DFT results

BaNb₂O₆ in Pmma, no. 51 / HSE06 / smallest vertical energy difference, up to 5 eV, between the electron band and the next band near the conduction band edge in HSE06 0.00 eV
cubic ZnO₂ / HSE06 / smallest vertical energy difference, up to 5 eV, between the electron band and the next band near the conduction band edge in HSE06 0.79 eV
Ca₃MgCdO₅ in Cm, no. 8 / HSE06 / smallest vertical energy difference, up to 5 eV, between the electron band and the next band near the conduction band edge in HSE06 2.86 eV
chalcopyrite Ga₀.₅Al₀.₅N / HSE06 / smallest vertical energy difference, up to 5 eV, between the electron band and the next band near the conduction band edge in HSE06 0.25 eV